Relaxed structures from a DFT study of a Ga vacancy near the interface of Si3N4 on the polar faces of Al0.25Ga0.75N

They can include metastable forms and reference structures, such as a clean host or a free molecule. Learned potentials proposed many of the starting structures, and made any amorphous part.

A periodic cell (Al20Ga54H21N146Si50, charge +4, net moment 1 μB), relaxed in r2SCAN:
291
Lattice="11.4786 0 0 -0.4415 11.4701 0 -0.3003 -0.2072 23.7841" pbc="T T T"
H 7.201 10.349 0.023
N 10.174 1.215 0.478
N 0.016 6.642 0.54
N 9.153 4.416 0.695
N 6.943 2.008 0.825
N 6.061 5.03 0.783
N 2.105 8.92 0.835
N 10.544 9.697 0.818
N 4.277 11.104 0.795
N 3.798 2.738 0.86
N 0.723 3.532 0.851
N 8.274 7.379 0.925
N 5.212 8.058 0.906
N 1.624 0.446 0.997
N 3.065 5.801 1.042
N 7.435 10.441 1.002
Ga 8.706 2.507 1.247
Ga 10.11 7.877 1.325
Al 9.22 10.977 1.301
Ga 6.51 0.293 1.44
Al 0.373 1.699 1.371
Ga 5.64 3.208 1.438
Ga 10.928 4.872 1.419
Ga 1.758 7.078 1.37
Al 0.818 10.206 1.418
Ga 3.347 0.926 1.477
Ga 2.522 4.09 1.501
Ga 7.807 5.582 1.451
Al 4.748 6.286 1.452
Ga 6.958 8.649 1.538
Ga 3.879 9.348 1.503
N 9.198 10.942 3.221
N 0.32 1.772 3.292
N 8.745 2.522 3.259
N 10.931 4.85 3.338
N 10.077 7.853 3.284
N 0.837 10.099 3.329
N 6.498 0.218 3.388
N 5.585 3.335 3.428
N 7.794 5.554 3.374
N 4.82 6.352 3.366
N 1.695 7.153 3.355
N 6.929 8.628 3.447
N 3.873 9.347 3.432
N 3.468 1.02 3.458
N 2.482 4.081 3.491
Ga 1.653 0.462 3.904
Ga 10.052 1.24 3.923
Ga 6.953 2.022 3.927
Ga 9.16 4.291 3.937
Al 3.016 5.873 3.852
Ga 10.522 9.66 3.913
Al 6.06 5.078 3.979
Ga -0.056 6.626 3.966
Ga 8.309 7.355 3.96
Al 5.201 8.1 4.007
Al 2.112 8.882 3.994
Ga 7.433 10.443 3.962
Ga 4.319 11.167 4.042
Ga 3.81 2.833 4.056
Ga 0.723 3.509 4.089
N 3.065 6.083 5.752
N 1.674 0.511 5.892
N 10.067 1.222 5.879
N 6.943 1.961 5.911
N 9.225 4.291 5.894
N 6.102 5.044 5.872
N -0.032 6.534 5.922
N 8.332 7.363 5.902
N 5.201 8.154 5.892
N 2.14 8.886 5.901
N 10.526 9.65 5.87
N 7.412 10.466 5.92
N 4.346 11.155 6.003
N 3.731 2.911 6.203
Al 6.539 0.206 6.542
Ga 0.354 1.829 6.455
Ga 8.748 2.488 6.499
Al 10.942 4.802 6.463
Ga 7.878 5.575 6.493
Ga 4.804 6.343 6.507
Al 1.69 7.125 6.475
Ga 10.104 7.874 6.515
Ga 6.985 8.655 6.498
Al 3.883 9.362 6.519
Ga 0.8 10.166 6.541
Ga 9.204 10.909 6.534
Ga 3.408 0.885 6.633
Ga 5.758 3.299 6.602
N 2.908 3.794 6.825
N 2.845 3.818 8.155
N 6.553 0.19 8.444
N 8.788 2.48 8.441
N 11.039 4.76 8.351
N 7.851 5.538 8.428
N 1.733 7.063 8.36
N 6.962 8.606 8.444
N 3.933 9.29 8.409
N 0.456 1.7 8.459
N 5.702 3.255 8.524
N 4.851 6.279 8.468
N 10.122 7.888 8.456
N 0.851 10.172 8.512
N 9.232 10.897 8.485
N 3.449 0.924 8.559
Ga 9.211 4.286 9.01
Ga 3.058 5.858 9.033
Ga -0.031 6.589 9.008
Ga 8.332 7.348 9.01
Al 5.246 8.073 9.026
Ga 10.11 1.209 9.087
Ga 7.044 1.947 9.112
Al 4.034 2.614 9.115
Ga 0.779 3.47 9.09
Al 6.146 5.016 9.071
Ga 2.163 8.847 9.105
Ga 7.452 10.383 9.084
Ga 4.349 11.065 9.086
Al 1.725 0.42 9.166
Ga 10.568 9.67 9.183
N 9.226 4.29 10.928
N -0.004 6.617 10.925
N 8.359 7.361 10.915
N 5.223 8.055 10.91
N 10.103 1.277 11.034
N 3.935 2.729 10.986
N 6.154 4.977 10.956
N 2.982 5.777 10.98
N 7.451 10.388 11.043
N 4.284 11.014 11.018
N 1.695 0.425 11.079
N 7.069 1.953 11.073
N 0.866 3.483 11.055
N 2.194 8.769 11.067
N 10.572 9.729 11.196
Ga 10.984 4.854 11.512
Ga 4.81 6.248 11.54
Ga 6.489 0.136 11.596
Al 0.38 1.685 11.631
Al 8.82 2.557 11.574
Ga 5.711 3.204 11.63
Ga 7.893 5.605 11.576
Ga 10.108 7.882 11.592
Ga 7 8.575 11.558
Al 3.941 9.235 11.607
Ga 3.483 0.914 11.714
Ga 2.643 4.007 11.733
Al 1.679 7.038 11.651
Ga 9.152 11.003 11.748
Ga 0.948 10.08 11.857
H 0.286 1.602 13.214
H 3.671 1.106 13.277
N 6.12 0.003 13.425
N 8.958 2.933 13.376
N 10.798 5.184 13.433
N 4.982 6.103 13.449
N 6.984 8.266 13.445
N 8.073 5.755 13.493
N 1.42 7.101 13.535
N 10 7.799 13.485
N 4.063 8.681 13.551
N 5.603 3.13 13.746
N 2.998 4.22 13.676
N 9.052 -0.015 13.79
N 1.561 9.794 13.8
H 6.583 3.378 13.938
H -0.021 4.516 13.863
Si 9.15 4.551 13.927
H 4.262 9.618 13.941
Si 8.401 7.403 14.004
Si 5.492 7.621 14.043
Si -0.209 6.823 14.103
Si 4.625 4.646 14.235
H 0.455 2.675 14.293
Si 2.391 8.322 14.309
H 9.351 10.96 14.345
Si 5.678 1.334 14.455
Si 6.992 11.164 14.479
Si 8.87 1.707 14.555
N 0.545 3.413 15.007
Si 0.897 10.591 15.09
N 7.301 1.371 15.152
Si 2.136 3.948 15.156
N 1.542 0.8 15.35
N 10.675 10.653 15.522
N 9.196 4.319 15.598
N 3.326 2.797 15.735
N 8.468 7.848 15.714
N 4.676 0.512 15.752
N 10.114 1.84 15.763
N 5.695 7.651 15.754
N 6.598 10.177 15.788
N -0.383 6.788 15.857
Si 10.606 3.464 16.037
N 4.739 4.847 15.954
N 2.814 8.042 16.002
Si -0.087 0.81 16.126
Si 3.038 1.176 16.105
H 9.017 5.117 16.19
N 1.96 5.291 16.244
Si 7.042 8.589 16.296
Si 9.812 7.586 16.743
Si 4.379 7.945 16.744
N 1.285 10.02 16.73
Si 5.281 10.882 16.772
H 6.455 2.092 16.949
Si 4.576 3.376 16.864
Si 0.492 5.76 16.995
Si 3.454 5.425 17.057
Si -0.361 10.203 17.139
Si 2.515 9.181 17.437
N 4.244 9.598 17.363
N 11.079 4.222 17.471
N 5.71 2.382 17.59
H 6.815 6.061 17.716
N 2.598 1.373 17.756
N 10.303 8.921 17.791
N -0.124 0.32 17.86
N 6.837 0.138 18.032
N 3.491 4.017 18.04
N 9.415 6.457 17.969
N 4.063 6.721 17.96
N 7.089 8.784 18.01
H 1.923 0.689 18.081
N 0.611 6.752 18.426
H 8.753 2.142 18.488
Si 7.944 5.989 18.654
Si 7.363 10.385 18.734
Si 2.677 2.735 18.793
Si 10.071 3.885 18.916
Si 5.896 1.284 19.03
N 9.649 2.212 18.966
N 8.367 4.437 19.218
Si 10.601 6.486 19.232
N 2.108 8.865 19.177
Si 10.37 0.7 19.277
N 8.977 10.688 19.345
Si 10.105 9.34 19.466
Si 6.511 8.165 19.568
Si 4.292 6.292 19.688
Si 1.618 7.279 19.745
N 4.972 -0.069 19.824
N 1.321 3.036 19.835
N 3.852 2.296 19.939
N 10.947 4.971 19.945
N 5.436 4.915 20.018
N 2.569 5.886 20.142
N 7.566 6.928 20.097
N 4.917 7.927 20.136
N 6.408 2.475 20.248
N 9.892 7.774 20.183
N 6.646 9.78 20.184
N 2.134 0.332 20.349
Si 7.124 4.03 20.311
Si 1.723 10.078 20.426
Si 1.143 4.657 20.492
N -0.04 9.88 20.456
Si 4.9 3.378 20.623
Si 3.769 0.75 20.654
Si 4.779 9.751 20.674
Si 1.12 1.601 20.92
N 10.982 0.94 20.999
H -0.41 10.68 20.994
N 0.578 7.354 21.33
Si 8.681 7.382 21.399
H 0.17 8.289 21.382
N 3.122 9.877 21.537
Si 7.253 10.122 21.79
N 8.356 0.305 22.006
N 7.331 4.331 22.046
N 0.772 4.846 22.2
N 9.523 6.03 22.228
N 8.214 8.777 22.198
H 7.542 0.868 22.281
N 4.049 0.956 22.335
N 4.482 3.656 22.269
N 5.517 10.162 22.274
Si 9.793 1.27 22.383
N 1.65 2.304 22.407
N 10.096 3.05 22.381
H 5.455 6.145 22.407
Si -0.203 6.23 22.523
Si 8.935 4.399 22.71
Si 5.742 4.753 22.814
Si 4.031 10.845 22.828
Si 3.4 2.424 22.918
Si 0.355 3.36 22.91
H 1.898 8.718 23.6
H 10.196 9.468 23.577
H 7.902 7.321 23.7
H 4.939 7.919 23.67

A periodic cell (Al20Ga54H21N146Si50, charge +4, net moment 1 μB), relaxed in r2SCAN:
291
Lattice="11.4786 0 0 -0.4415 11.4701 0 -0.3003 -0.2072 23.7841" pbc="T T T"
H 7.243 10.327 0.019
N 10.19 1.214 0.473
N 0.015 6.651 0.515
N 9.169 4.411 0.677
N 6.992 1.983 0.769
N 3.859 2.694 0.782
N 0.73 3.525 0.813
N 6.077 5.03 0.75
N 2.112 8.929 0.821
N 10.549 9.702 0.809
N 4.298 11.082 0.764
N 8.271 7.373 0.912
N 5.227 8.051 0.895
N 1.625 0.437 0.966
N 7.453 10.43 1.002
Ga 8.737 2.498 1.238
N 3.06 5.821 1.287
Ga 10.094 7.89 1.308
Al 9.231 10.985 1.301
Ga 6.526 0.288 1.421
Ga 3.364 0.89 1.423
Al 0.386 1.69 1.35
Ga 5.696 3.187 1.385
Ga 2.572 4.006 1.352
Ga 10.941 4.888 1.382
Ga 7.828 5.572 1.442
Al 4.806 6.288 1.447
Ga 1.712 7.117 1.353
Al 0.818 10.207 1.413
Ga 6.967 8.648 1.541
Ga 3.892 9.343 1.492
N 9.213 10.967 3.225
N 0.363 1.783 3.301
N 8.793 2.528 3.252
N 5.673 3.319 3.345
N 2.625 3.938 3.26
N 10.978 4.876 3.301
N 10.047 7.886 3.265
N 0.843 10.084 3.326
N 6.515 0.218 3.37
N 3.495 0.932 3.371
N 7.826 5.551 3.369
Al 2.992 5.766 3.435
N 4.833 6.321 3.389
N 1.666 7.141 3.365
N 6.914 8.627 3.45
N 3.878 9.31 3.418
Ga 0.88 3.557 3.844
Ga 1.692 0.447 3.891
Ga 10.094 1.262 3.928
Ga 7.001 2.018 3.934
Ga 9.215 4.294 3.931
Ga 10.521 9.679 3.92
Ga 3.917 2.732 3.966
Al 6.089 5.044 3.964
Ga -0.11 6.676 3.977
Ga 8.296 7.361 3.966
Al 5.189 8.07 4.003
Al 2.119 8.859 3.989
Ga 7.439 10.449 3.95
Ga 4.341 11.133 4.037
N 2.088 5.434 5.526
N 1.19 4.559 5.619
N 1.718 0.431 5.882
N 10.114 1.267 5.892
N 7.026 1.965 5.908
N 4.058 2.586 5.874
N 9.332 4.31 5.889
N 6.144 5.018 5.857
N -0.205 6.745 5.934
N 8.271 7.385 5.909
N 5.155 8.106 5.892
N 2.154 8.809 5.894
N 10.506 9.722 5.878
N 7.405 10.473 5.909
N 4.369 11.09 5.99
Al 6.535 0.225 6.54
Ga 8.78 2.529 6.538
Ga 7.942 5.561 6.504
Al 1.539 7.132 6.508
Ga 6.965 8.687 6.517
Al 3.868 9.347 6.549
Ga 3.464 0.929 6.608
Ga 5.697 3.246 6.58
Al 10.959 5.014 6.557
Ga 5.129 6.383 6.647
Ga 9.999 7.99 6.563
Ga 0.822 10.093 6.562
Ga 9.163 10.933 6.557
Ga 0.334 1.383 6.699
N 6.535 0.21 8.441
N 11.001 4.793 8.404
N 7.832 5.548 8.431
N 1.721 7.074 8.362
N 3.913 9.312 8.427
N 3.427 0.972 8.546
N 8.766 2.506 8.466
N 5.648 3.271 8.514
N 4.842 6.305 8.497
N 10.084 7.93 8.495
N 6.929 8.625 8.452
N 0.843 10.179 8.526
N 9.204 10.925 8.498
N 0.415 1.675 8.553
N 2.634 3.964 8.58
Ga 9.21 4.308 9.047
Ga -0.053 6.615 9.049
Ga 8.301 7.361 9.039
Ga 6.989 1.984 9.111
Al 3.896 2.744 9.105
Ga 0.887 3.525 9.103
Al 6.128 4.997 9.093
Ga 2.998 5.746 9.053
Al 5.214 8.105 9.072
Ga 2.152 8.837 9.128
Ga 7.422 10.408 9.104
Ga 4.316 11.119 9.088
Al 1.744 0.426 9.217
Ga 10.062 1.235 9.157
Ga 10.549 9.702 9.218
N 8.336 7.372 10.938
N 5.211 8.073 10.939
N 3.929 2.724 11.03
N 9.197 4.308 10.959
N 6.134 4.989 10.971
N 2.973 5.83 11.041
N -0.019 6.635 10.956
N 4.268 11.029 11.021
N 1.69 0.44 11.122
N 10.073 1.288 11.078
N 7.052 1.966 11.075
N 0.812 3.48 11.133
N 2.177 8.788 11.085
N 7.437 10.4 11.054
N 10.556 9.75 11.22
Ga 10.97 4.854 11.533
Ga 6.471 0.153 11.595
Al 8.791 2.574 11.596
Ga 5.685 3.208 11.639
Ga 7.868 5.615 11.6
Ga 4.783 6.26 11.562
Ga 10.093 7.897 11.608
Ga 6.985 8.593 11.58
Al 3.924 9.255 11.625
Ga 3.487 0.939 11.741
Al 0.355 1.7 11.678
Ga 2.618 4.021 11.697
Al 1.672 7.054 11.678
Ga 9.132 11.016 11.783
Ga 0.938 10.098 11.879
H 3.719 1.1 13.316
H 0.227 1.528 13.257
N 6.113 -0.005 13.424
N 8.935 2.943 13.399
N 10.778 5.199 13.455
N 8.058 5.766 13.515
N 4.987 6.107 13.47
N 9.991 7.813 13.499
N 6.977 8.278 13.464
N 1.41 7.106 13.559
N 4.054 8.684 13.568
N 3.004 4.243 13.686
N 9.041 -0.015 13.804
N 5.603 3.133 13.758
N 1.56 9.797 13.812
H 6.587 3.369 13.947
H -0.034 4.53 13.87
Si 9.136 4.562 13.947
Si 8.395 7.41 14.015
H 4.252 9.62 13.961
Si -0.22 6.831 14.113
Si 5.486 7.627 14.056
H 0.448 2.67 14.292
Si 4.643 4.647 14.252
Si 2.384 8.324 14.323
Si 5.649 1.327 14.446
H 9.341 10.963 14.36
Si 6.979 11.165 14.482
Si 8.852 1.711 14.569
N 0.543 3.409 15.007
Si 0.894 10.597 15.095
N 7.28 1.366 15.155
Si 2.136 3.94 15.168
N 1.533 0.804 15.35
N 10.671 10.653 15.527
N 9.191 4.323 15.618
N 3.34 2.788 15.702
N 8.469 7.85 15.723
N 4.665 0.496 15.755
N 10.103 1.841 15.775
N 5.694 7.647 15.766
N 6.59 10.172 15.788
N -0.382 6.793 15.867
Si 10.604 3.464 16.037
N 4.749 4.845 15.969
N 2.81 8.041 16.015
Si -0.092 0.813 16.125
Si 3.031 1.18 16.1
H 9.03 5.126 16.209
N 1.964 5.286 16.249
Si 7.04 8.588 16.294
Si 9.813 7.59 16.747
N 1.286 10.028 16.737
Si 4.377 7.942 16.752
Si 5.275 10.876 16.767
H 6.443 2.078 16.925
Si 4.568 3.362 16.853
Si 0.496 5.76 16.994
Si 3.462 5.415 17.059
Si -0.36 10.206 17.141
Si 2.515 9.181 17.435
N 4.247 9.592 17.373
N 11.084 4.22 17.471
N 5.707 2.368 17.577
H 6.82 6.06 17.71
N 2.597 1.373 17.75
N 10.31 8.92 17.797
N -0.128 0.32 17.861
N 6.857 0.13 18.021
N 3.493 4.01 18.041
N 9.421 6.459 17.971
N 4.062 6.715 17.962
N 7.1 8.778 18.007
H 1.961 0.665 18.096
N 0.618 6.745 18.429
H 8.773 2.14 18.462
Si 7.949 5.984 18.646
Si 7.375 10.378 18.725
Si 2.672 2.731 18.779
Si 10.081 3.88 18.913
Si 5.918 1.272 19.006
N 9.65 2.209 18.974
N 8.376 4.432 19.206
Si 10.607 6.483 19.23
N 2.112 8.856 19.174
Si 10.373 0.696 19.271
N 8.984 10.683 19.352
Si 10.111 9.337 19.468
Si 6.521 8.159 19.558
Si 4.301 6.286 19.677
Si 1.628 7.271 19.742
N 4.982 -0.08 19.796
N 1.311 3.028 19.82
N 3.832 2.298 19.944
N 10.951 4.968 19.948
N 5.452 4.914 20.002
N 2.579 5.878 20.143
N 7.571 6.92 20.094
N 4.928 7.919 20.129
N 6.407 2.469 20.225
N 9.894 7.771 20.181
N 6.657 9.773 20.173
N 2.141 0.314 20.335
Si 7.131 4.019 20.289
Si 1.73 10.063 20.421
Si 1.153 4.651 20.477
N -0.034 9.867 20.465
Si 3.778 0.738 20.618
Si 4.904 3.376 20.587
Si 4.791 9.738 20.652
Si 1.13 1.587 20.898
N 10.991 0.929 20.993
H -0.401 10.67 21
N 0.595 7.349 21.329
Si 8.684 7.374 21.391
H 0.177 8.28 21.373
N 3.133 9.856 21.525
Si 7.261 10.11 21.777
N 8.366 0.29 22.014
N 7.344 4.321 22.026
N 4.495 3.659 22.239
N 0.79 4.841 22.196
N 9.53 6.021 22.217
N 8.217 8.764 22.199
H 7.563 0.839 22.346
N 4.076 0.93 22.294
N 5.531 10.141 22.258
Si 9.804 1.258 22.366
N 1.666 2.293 22.383
N 10.102 3.04 22.359
H 5.464 6.144 22.381
Si -0.197 6.226 22.494
Si 8.944 4.39 22.688
Si 5.761 4.751 22.777
Si 4.048 10.822 22.799
Si 3.435 2.397 22.854
Si 0.358 3.343 22.873
H 1.899 8.733 23.584
H 10.201 9.483 23.568
H 7.889 7.322 23.688
H 4.967 7.916 23.658

A periodic cell (Al20Ga54H21N146Si50, charge +3), relaxed in r2SCAN:
291
Lattice="11.4786 0 0 -0.4415 11.4701 0 -0.3003 -0.2072 23.7841" pbc="T T T"
H 7.271 10.399 0.023
N 10.194 1.228 0.502
N 0.025 6.643 0.529
N 9.188 4.419 0.692
N 6.979 2.019 0.829
N 3.834 2.734 0.821
N 0.74 3.538 0.833
N 6.102 5.036 0.754
N 2.13 8.959 0.806
N 10.56 9.709 0.817
N 4.301 11.118 0.787
N 8.293 7.389 0.914
N 5.251 8.102 0.863
N 1.635 0.465 1.019
N 7.467 10.466 1.012
Ga 8.743 2.512 1.242
N 3.094 5.847 1.258
Ga 1.716 7.152 1.288
Ga 10.122 7.886 1.305
Al 9.249 11.003 1.31
Ga 6.528 0.309 1.427
Al 0.383 1.713 1.382
Ga 5.67 3.216 1.41
Ga 2.54 4.024 1.401
Ga 10.955 4.884 1.408
Ga 7.853 5.583 1.433
Al 4.864 6.33 1.359
Al 0.826 10.227 1.41
Ga 3.371 0.928 1.458
Ga 7 8.677 1.52
Ga 3.907 9.377 1.484
Al 3.065 5.884 3.207
N 9.234 10.968 3.239
N 0.365 1.817 3.325
N 8.779 2.533 3.271
N 11.003 4.848 3.348
N 4.879 6.381 3.329
N 10.1 7.857 3.281
N 0.854 10.097 3.325
N 6.518 0.235 3.383
N 3.485 1.022 3.437
N 5.614 3.349 3.403
N 2.579 4.096 3.386
N 7.841 5.552 3.37
N 1.719 7.168 3.357
N 6.954 8.647 3.44
N 3.893 9.356 3.419
Ga 1.673 0.467 3.904
Ga 6.977 2.043 3.929
Ga 9.225 4.291 3.946
Al 6.095 5.081 3.947
Ga 8.327 7.36 3.947
Ga 10.537 9.667 3.917
Ga 10.095 1.272 3.951
Ga 3.844 2.832 4.048
Ga 0.876 3.558 4.021
Ga -0.035 6.63 3.962
Al 5.222 8.121 3.978
Al 2.137 8.891 3.976
Ga 7.457 10.471 3.954
Ga 4.337 11.188 4.037
N 6.126 5.046 5.842
N 1.667 0.439 5.885
N 10.107 1.263 5.908
N 6.914 2.007 5.913
N 9.351 4.282 5.904
N -0.035 6.559 5.923
N 8.313 7.357 5.895
N 5.179 8.158 5.871
N 2.161 8.874 5.887
N 10.515 9.649 5.877
N 7.412 10.497 5.914
N 4.336 11.169 5.994
N 3.605 2.89 6.09
N 1.08 3.537 6.088
Al 6.522 0.242 6.543
Ga 8.741 2.506 6.527
Ga 7.966 5.534 6.498
Ga 10.053 7.892 6.538
Ga 7.013 8.701 6.508
Al 3.882 9.397 6.541
Ga 3.38 0.951 6.603
Ga 0.408 1.708 6.603
Ga 5.593 3.305 6.57
N 2.555 3.892 6.627
Al 11.086 4.8 6.566
Ga 5.146 6.436 6.621
Al 1.459 7.352 6.601
Ga 0.781 10.179 6.568
Ga 9.206 10.941 6.553
N 2.579 3.887 8.189
N 6.524 0.202 8.437
N 10.997 4.768 8.427
N 7.823 5.53 8.417
N 1.72 7.069 8.367
N 6.931 8.607 8.437
N 3.913 9.308 8.411
N 3.399 0.946 8.537
N 0.397 1.645 8.545
N 8.743 2.485 8.456
N 5.609 3.27 8.492
N 4.829 6.295 8.461
N 10.1 7.885 8.466
N 0.833 10.148 8.525
N 9.199 10.889 8.494
Ga 9.194 4.284 9.049
Ga 3.004 5.745 8.99
Ga 8.302 7.34 9.032
Ga 10.059 1.204 9.136
Ga 6.974 1.976 9.11
Al 3.893 2.688 9.061
Ga 0.81 3.457 9.103
Al 6.122 4.99 9.085
Ga -0.072 6.571 9.066
Al 5.212 8.104 9.067
Ga 7.417 10.399 9.107
Ga 4.31 11.111 9.093
Al 1.698 0.407 9.206
Ga 2.163 8.856 9.159
Ga 10.539 9.673 9.223
N 3.874 2.751 10.947
N 6.123 4.979 10.948
N 2.953 5.782 10.938
N 8.334 7.358 10.923
N 5.198 8.066 10.923
N 9.188 4.293 10.954
N -0.023 6.618 10.955
N 4.253 11.027 11.015
N 1.666 0.412 11.101
N 10.051 1.273 11.064
N 7.022 1.966 11.062
N 0.824 3.47 11.08
N 2.179 8.773 11.089
N 7.419 10.392 11.052
N 10.545 9.731 11.217
Ga 10.963 4.836 11.541
Ga 4.765 6.245 11.55
Ga 6.454 0.152 11.612
Al 8.772 2.56 11.598
Ga 5.643 3.203 11.637
Ga 7.855 5.601 11.61
Ga 10.087 7.879 11.624
Ga 6.978 8.577 11.583
Al 3.925 9.252 11.645
Ga 3.45 0.946 11.713
Al 0.342 1.681 11.654
Al 1.672 7.03 11.671
Ga 2.596 4.024 11.781
Ga 9.115 11.006 11.798
Ga 0.93 10.082 11.908
H 0.234 1.528 13.229
H 3.65 1.125 13.27
N 6.089 0.007 13.434
N 8.933 2.93 13.393
N 4.981 6.1 13.438
N 10.794 5.174 13.452
N 8.068 5.751 13.509
N 1.4 7.122 13.535
N 9.991 7.792 13.502
N 6.976 8.259 13.453
N 2.944 4.257 13.64
N 4.055 8.683 13.563
N 5.568 3.126 13.712
N 9.025 -0.024 13.807
N 1.561 9.804 13.816
H 6.544 3.383 13.914
H -0.022 4.506 13.889
Si 9.144 4.547 13.951
Si 8.393 7.398 14.024
Si 5.483 7.601 14.05
H 4.254 9.611 13.975
Si -0.209 6.817 14.122
Si 4.548 4.641 14.209
H 0.443 2.636 14.308
Si 2.379 8.318 14.324
H 9.323 10.954 14.371
Si 5.623 1.337 14.477
Si 6.958 11.167 14.495
Si 8.844 1.71 14.581
N 0.549 3.381 15.009
Si 2.171 3.887 15.12
Si 0.893 10.591 15.113
N 7.269 1.371 15.159
N 1.527 0.794 15.371
N 10.667 10.638 15.532
N 9.205 4.307 15.616
N 3.376 2.731 15.7
N 8.463 7.844 15.721
N 4.661 0.459 15.774
N 10.1 1.826 15.775
N 5.686 7.638 15.756
N 6.585 10.161 15.792
N 4.708 4.828 15.936
N -0.38 6.779 15.87
Si 10.62 3.447 16.043
N 2.804 8.032 16.008
Si -0.097 0.796 16.14
Si 3.022 1.171 16.142
H 9.034 5.097 16.225
N 1.953 5.245 16.24
Si 7.033 8.573 16.305
N 1.282 10.01 16.749
Si 4.542 3.337 16.84
Si 9.808 7.574 16.754
Si 4.369 7.919 16.751
Si 5.267 10.852 16.784
H 6.437 2.068 16.939
Si 0.505 5.741 17.009
Si 3.445 5.388 17.05
Si -0.37 10.186 17.153
N 4.242 9.565 17.387
N 11.082 4.201 17.481
Si 2.507 9.159 17.455
N 5.701 2.363 17.589
H 6.811 6.034 17.699
N 2.593 1.347 17.79
N 10.299 8.904 17.799
N -0.144 0.303 17.865
N 9.402 6.423 17.946
N 6.855 0.109 18.035
N 4.055 6.692 17.955
N 7.079 8.756 18.017
N 3.496 4 18.055
H 2.026 0.613 18.189
N 0.611 6.738 18.446
H 8.762 2.134 18.487
Si 7.93 5.984 18.653
Si 7.373 10.349 18.742
Si 2.666 2.73 18.789
Si 10.07 3.878 18.92
Si 5.925 1.266 19.01
N 9.645 2.198 18.99
N 8.363 4.422 19.206
Si 10.57 6.506 19.227
N 2.11 8.847 19.197
Si 10.359 0.673 19.273
N 8.978 10.66 19.371
Si 10.113 9.288 19.501
Si 6.498 8.116 19.577
Si 4.275 6.275 19.675
N 4.981 -0.07 19.82
N 1.294 3.024 19.828
Si 1.611 7.265 19.79
N 3.795 2.307 19.993
N 5.432 4.903 20.034
N 10.935 4.976 19.951
N 2.568 5.855 20.14
N 7.497 6.856 20.11
N 4.89 7.918 20.136
N 6.394 2.468 20.24
N 9.904 7.763 20.181
N 6.638 9.746 20.185
Si 7.114 4.032 20.288
N 2.141 0.314 20.372
Si 1.715 10.059 20.439
Si 1.137 4.654 20.465
N -0.028 9.881 20.465
Si 3.773 0.742 20.644
Si 4.892 3.369 20.604
Si 4.781 9.728 20.663
Si 1.126 1.592 20.904
N 10.986 0.934 21.006
H -0.39 10.693 20.98
Si 8.69 7.373 21.32
N 0.711 7.372 21.425
H 0.172 8.239 21.378
N 3.135 9.871 21.549
Si 7.263 10.081 21.778
N 8.371 0.275 22.031
N 7.355 4.309 22.039
N 0.793 4.835 22.2
N 9.542 6.026 22.223
N 8.206 8.734 22.202
H 7.555 0.839 22.293
N 4.075 0.945 22.33
N 4.503 3.657 22.271
N 5.532 10.14 22.283
Si 9.807 1.258 22.355
N 1.661 2.29 22.405
N 10.107 3.039 22.385
H 5.473 6.148 22.407
Si -0.175 6.241 22.465
Si 8.962 4.407 22.683
Si 5.781 4.746 22.765
Si 4.051 10.835 22.804
Si 3.423 2.412 22.871
Si 0.359 3.348 22.878
H 5.001 8.019 23.63
H 1.912 8.772 23.566
H 10.2 9.481 23.575
H 7.936 7.35 23.684
